Crystal	Symmetry	System	Theory	Remark	Result
Zr5Te4	I4/m	-	r²SCAN+rVV10	-	magnetic moment per atom 0.0 μB/atom
TiTa6V12WS38	P3	-	r2SCAN	the magnetic order is undecided	site magnetic moment (max.) 1.53 μB; magnetisation μ_0M 0.19 T; magnitude of the spin polarization at the Fermi level 92 %
CaSc2Zr6C4O8	P-3m1	-	r2SCAN	-	D_calc 4.65 g/cm3; energy of cohesion 7.13 eV atom⁻¹
LuAlSeS2	R3m	-	r2SCAN	-	D_calc 4.70 g/cm3; energy above the convex hull of competing phases 27 meV atom⁻¹; energy of cohesion 4.95 eV atom⁻¹
Li2HfAl(1 1 1) slab	F-43m	-	r2SCAN	perhaps lowered by a distortion	γ_surf 1.0 J m-2
Sr3Ca9N8	R-3	-	r²SCAN+U	-	theoretical E_g (direct) 1.25 eV
ReSbO5	P2_12_12_1	-	r2SCAN	-	shear elastic modulus 7 GPa; Young's modulus (Y) 17 GPa
CsAu	Fm-3m	-	r²SCAN+rVV10	-	theoretical E_g (direct) 2.14 eV
YAl7N8	Pmc2_1	-	r2SCAN	-	enthalpy of formation -1.6 eV atom⁻¹
KGaTe2	Fdd2	-	r²SCAN+rVV10	-	cell volume per atom 35 Å³/atom
ordered CdGe0.5Si0.5P2	I-4	interstitial H	r2SCAN	-	binding energy of an extra hydrogen atom to the host lattice -1.60 eV; relaxation volume of one H interstitial 7.0 Å3; total magnetic moment of the cell with one extra H atom relative to the pristine cell 1 μB
GdHf16(PN4)(CN2)9N14	P3	-	r2SCAN	-	cell volume per atom 12 Å³/atom